Calculated properties

formula; space group; system; theory; mean nearest-neighbor separation [Å]; mean bond length between the Cd site and its 6 nearest neighbours [Å]
trigonal CdBe2N2; P-3m1; with the lattice vectors of MgBe2N2; GGA-PBEsol; 1.769; 2.278